DFT results

[vdW-DF-cx] PdAu (R-3m): cell volume per atom = 15.9 Å^3/atom
[PBEsol] Cu₂GeS₃ (Cmc2₁, No. 36): electron effective mass m* = 0.08 m_e
[PBEsol] MoN₂ (P6₃/mmc, No. 194), under uniaxial strain of +0.8% in the [1-100] direction: strain energy Es = 0.756 meV/atom, uniaxial stress (tension positive) = 3.678 GPa
[HISS] In2Ga3P3Se3 (Pmm2): calculated band gap = 1.84 eV
[PBEsol] Ag₂RhBa (R-3m, No. 166): bulk modulus = 57 GPa
[HSE06] BVO₄ (I4₁/amd, No. 141), at the lattice parameters of BTaO₄: calculated band gap = 1.97 eV
[B3LYP] Zn₅MgO₆ (P-3m1, No. 164), under uniaxial strain of -0.5% in the [0001] direction: calculated band gap = 3.54 eV
[LDA] AuRbF₆ (R-3, No. 148): calculated band gap = 2.31 eV
[SevenNet-0 (machine-learned potential)] Cd4SSe2Te (Cm): cell volume per atom = 30.4 Å^3/atom
[PBEsol] KMgRhCl6 (P312): bulk modulus = 20 GPa
[AM05] Pb₂Cs₂Cl₅Br (Amm2, No. 38): directionally averaged hole effective mass (harmonic mean) = 0.251 m_e
[MACE-MPA-0 (machine-learned potential)] ordered Mg₀.₅Zn₀.₅O (I-42d, No. 122): highest Gamma-point phonon wavenumber of the calculated cell = 503.0 1/cm
[LDA] Mg2AuN (R3m): mean density of states in a window of roughly ±0.2 eV centred on EF = 0.144 states/eV per atom
[HSE06] SnCs₂S₂O₈ (R-3m, No. 166): calculated band gap = 5.18 eV
[PBEsol] AuLaO₃ (Ama2, No. 40): directionally averaged hole effective mass (harmonic mean) = 1.649 m_e, Hill shear modulus = 50.01 GPa, Young's modulus E in the Hill approximation = 130.8 GPa, VRH Poisson's ratio = 0.308, longitudinal wave velocity of the polycrystalline aggregate = 4.577 km/s
[HSE06] AgCoBa₂C (P4/mmm, No. 123), under 6 GPa: calculated band gap = 0.00 eV
[PBEsol+D3(BJ)] PbSrSO₆ (P312, No. 149): directionally averaged hole effective mass (harmonic mean) = 3.936 m_e
[LDA] ZnRbAs (P6₃/mmc, No. 194): ΔEf = -0.45 eV per atom
[optB86b-vdW] ZnNiLa₂B (P4/mmm, No. 123): calculated band gap = 0.00 eV
[r2SCAN+SOC] SnZnAu₂S₃Se (P1, No. 1) (remark: doubtful): directionally averaged hole effective mass (harmonic mean) = 1.233 m_e
[LDA] IrRu₃ (P6₃/mmc, No. 194): calculated band gap = 0.00 eV
[LDA] Sn₃HfSSe₇ (P3m1, No. 156): directionally averaged hole effective mass (harmonic mean) = 0.272 m_e
[BEEF-vdW] Zn₂Cd₂S₃Se (Cmm2, No. 35): calculated min. direct gap = 1.144 eV
[PBEsol] BiCa₃BaTe₂Br (Immm, No. 71): ΔEf = -1.51 eV per atom